Calculated properties

With optPBE-vdW, we obtain for Pb₄Sn₂SeSTe₄ (C2) (remark: doubtful) an average electron effective mass of 0.15 m0.

Calculations on YRuSi (P4/nmm) (lattice fixed to that of YFeSi) with PET-OMat-S (machine-learned potential) (remark: without LO-TO splitting) yield a top zone-centre optical mode of 389 cm⁻¹.

Calculations on Sr2CuO4 (I4/mmm) (at 8 GPa) with r2SCAN meta-GGA yield a lowest optical phonon frequency at Γ (imaginary shown as negative) of 138.6 cm⁻¹.

Calculations on AgHg₂ScSe₄ (I4̄2m) with SOGGA yield a lowest optical phonon frequency at Γ (imaginary shown as negative) of 16.40 cm⁻¹.

With DFT-LDA, we obtain for Cu₄P (I4/m) (lattice fixed to that of Cu₄As) an electronic DOS in a window of about ±0.2 eV centered on the Fermi energy of 0.309 states/eV per atom.

Calculations on CaMgGe (F4̄3m) with HSE06 hybrid DFT yield a calculated smallest valence-to-conduction band gap at the same k-point of 1.735 eV and a harmonic mean of the directional hole effective masses of 0.865 m0.

With PET-OMAD-S (machine-learned potential), we obtain for NbRhGe (F4̄3m) an average volume per atom of 17.2 Å³/atom.

With r2SCAN+D3(BJ)-ATM, we obtain for Sc₂InGa₂N₅ (C2/m) an average electron effective mass of 0.59 m0.

With HSE06 hybrid DFT, we obtain for GeTe₂ (Fdd2) a calculated E_gap of 1.37 eV. Experiment gives GeTe2 (amorphous) an optical gap of 0.85 eV (film, as-deposited, 100 nm thick, Tauc plot).

Calculations on Ru₂PtAg (Pmmm) with PBEsol+DMFT yield a maximum PM-phase persistent d-shell moment of 0.308 Bohr magnetons, a largest instantaneous d-shell magnetic moment of 1.624 Bohr magnetons and a mass enhancement m*/m of 1.289.

Calculations on TiFeCoSi (F4̄3m) (ε_biax = -0.75% in the (001) plane) with vdW-DF yield an electronic DOS in a window of about ±0.2 eV centered on the Fermi energy of 0.493 states/eV per atom, a mean Fermi velocity ⟨vF⟩ of 2.171 10⁵ m/s, a near-EF spin polarization of 98.22 % and a maximum local spin moment of 0.586 Bohr magnetons.

Calculations on MgPd₃Pt₂ (P3̄m1) (lattice fixed to that of MgPd₃Ag₂) with GGA-PBEsol yield an electronic DOS in a window of about ±0.2 eV centered on the Fermi energy of 0.895 states/eV per atom.